Au1 Ca2 Zn5 (space group Cmcm, no. 63), Au-197 Moessbauer spectrometry by r2SCAN meta-GGA => quadrupolar splitting for Au 3.28 mm/s, gold electric field gradient (V_zz) 29.3 ×10²¹ V/m², (V_xx − V_yy)/V_zz at the Au site 0.58
Hf1 Ir1 Ni1 (space group Cmcm, no. 63), Ir-193 Moessbauer spectrometry by r2SCAN meta-GGA => quadrupolar splitting for Ir -3.05 mm/s, iridium electric field gradient (V_zz) -19.4 ×10²¹ V/m², (V_xx − V_yy)/V_zz at the Ir site 0.33
NbPtAu (space group Cmcm), 197Au Mössbauer spectrum by r2SCAN meta-GGA => quadrupolar splitting for Au 0.62 mm/s, gold electric field gradient (V_zz) 5.46 ×10²¹ V/m², (V_xx − V_yy)/V_zz at the Au site 0.63
Ba2AuIn7 (space group P-4m2), 197Au Mössbauer spectrum by r2SCAN meta-GGA => quadrupolar splitting for Au -0.98 mm/s, gold electric field gradient (V_zz) -9.23 ×10²¹ V/m², (V_xx − V_yy)/V_zz at the Au site 0.00
Au2 Cu1 Pt3 (space group P-3m1, no. 164), Au-197 Moessbauer spectrometry by r2SCAN meta-GGA => quadrupolar splitting for Au -0.07 mm/s
Au1 Ir1 Ni1 (space group P4/nmm, no. 129), Au-197 Moessbauer spectrometry by r2SCAN meta-GGA => quadrupolar splitting for Au 0.85 mm/s, gold electric field gradient (V_zz) 7.98 ×10²¹ V/m², (V_xx − V_yy)/V_zz at the Au site 0.00
ZrAuGaSn (space group Pmmm), 197Au Mössbauer spectrum by r2SCAN meta-GGA => quadrupolar splitting for Au 1.66 mm/s, gold electric field gradient (V_zz) 15.6 ×10²¹ V/m², (V_xx − V_yy)/V_zz at the Au site 0.11
Au2 Y3 Zn4 (space group C2/m, no. 12), Au-197 Moessbauer spectrometry by r2SCAN meta-GGA => quadrupolar splitting for Au 4.24 mm/s, gold electric field gradient (V_zz) 39.9 ×10²¹ V/m², (V_xx − V_yy)/V_zz at the Au site 0.01